Formula, System, Method, Remark, Axial ¹⁸¹Ta hyperfine coupling b (A∥ = a + 2b) [MHz]
monoclinic hafnia, "Ta on the Hf site (Ta_Hf), charge -1, spin 1, about C1 symmetry, nucleus: Ta with 7 O at 2.10 to 2.26 Å, part of the defect and with the most spin", HSE06, "transition-metal guests' couplings missed their lab check; the orbital term is left out, and may be large; the isotropic part lacks core polarization; in a test radical the isotropic part was over 25% off the all-electron value", 19.5
c-silicon, "Ta interstitial (Ta_i), charge 0, spin 1/2, about C3v symmetry, nucleus: Ta with 10 Si at 2.45 to 2.81 Å, part of the defect and with the most spin", DD-PBE0 on HSE06 geometries, "transition-metal guests' couplings missed their lab check; sensitive to the k-mesh; rough, as it's sensitive to the k-mesh; the orbital term is left out, and may be large; the isotropic part lacks core polarization", 16.7